Computed values

Task: estimate the hybrid DFT (HSE06) result for Fe_Cu in CuHf₄Rh (P4/mmm) (sublattice concentration 1/4).
Answer: substitutional energy 1.33 eV

Q: What does hybrid DFT (HSE06) give for P_Ga in zinc-blende AsGa (sublattice concentration 1/16) (remark: doubtful: it includes the strain energy of another functional's geometry)?
A: The substitutional energy is 3.04 eV.